Simulation summary

Task: estimate the optB86b-vdW result for a 6-layer stack of BN in Ab Bc Ca Ab Bc Ca stacking (sites lettered from the bottom, anions in capitals) (remark: not checked against measurements).
Answer: mean electrostatic potential at the atomic positions in layer 2 referenced to that in layer 1 (bottom layer counted first) 163.2 mV, mean electrostatic potential at the atomic positions in layer 3 referenced to that in layer 2 (bottom layer counted first) 147.4 mV, mean electrostatic potential at the atomic positions in layer 4 referenced to that in layer 3 (bottom layer counted first) 146.3 mV, mean electrostatic potential at the atomic positions in layer 5 referenced to that in layer 4 (bottom layer counted first) 144.9 mV and mean electrostatic potential at the atomic positions in layer 6 referenced to that in layer 5 (bottom layer counted first) 117.8 mV

Q: What does rev-vdW-DF2 give for a 3-layer stack of WSe2 in AbA CaC AbA stacking (sites lettered from the bottom, anions in capitals) (remark: not checked against measurements)?
A: The mean electrostatic potential at the atomic positions in layer 2 referenced to that in layer 1 (bottom layer counted first) is 60.8 mV and the mean electrostatic potential at the atomic positions in layer 3 referenced to that in layer 2 (bottom layer counted first) is -60.8 mV.

Task: estimate the DFT-LDA result for a 7-layer-thick MoS₂ film stacked AbA-BcB-CaC-AbA-BcB-CaC-AbA (sites lettered from the bottom, anions in capitals) (remark: not checked against measurements).
Answer: mean electrostatic potential at the atomic positions in layer 2 referenced to that in layer 1 (bottom layer counted first) -68.5 mV, mean electrostatic potential at the atomic positions in layer 3 referenced to that in layer 2 (bottom layer counted first) -83.2 mV, mean electrostatic potential at the atomic positions in layer 4 referenced to that in layer 3 (bottom layer counted first) -83.1 mV, mean electrostatic potential at the atomic positions in layer 5 referenced to that in layer 4 (bottom layer counted first) -83.0 mV, mean electrostatic potential at the atomic positions in layer 6 referenced to that in layer 5 (bottom layer counted first) -83.2 mV and mean electrostatic potential at the atomic positions in layer 7 referenced to that in layer 6 (bottom layer counted first) -96.4 mV

Q: What does DFT-LDA give for 5-layer WS₂ with AbA BcB AbA BcB AbA stacking (sites lettered from the bottom, anions in capitals) (remark: not checked against measurements)?
A: The mean electrostatic potential at the atomic positions in layer 2 referenced to that in layer 1 (bottom layer counted first) is -65.6 mV, the mean electrostatic potential at the atomic positions in layer 3 referenced to that in layer 2 (bottom layer counted first) is 76.6 mV, the mean electrostatic potential at the atomic positions in layer 4 referenced to that in layer 3 (bottom layer counted first) is -76.6 mV and the mean electrostatic potential at the atomic positions in layer 5 referenced to that in layer 4 (bottom layer counted first) is 65.6 mV.